crystal, space group, system, theory, remark, ionization potential [eV]
orthorhombic zinc chloride (100), -, t_film = 12.8 Å, DFT (LDA), -, 7.32
CuTlSe2, I-42d, "(110) surface, 4.1 Å film", DFT (PBEsol), -, 4.88
tetragonal Al1 Ga1 N3 Sc1 (110), "I4mm, No. 107", t_film = 4.3 Å, vdW-DF, -, 4.11
GaS (gallium(II) sulfide), -, "neutral S-on-Ga antisite in a sheet, 36 atoms/cell", DFT (PBE), doubtful, 6.07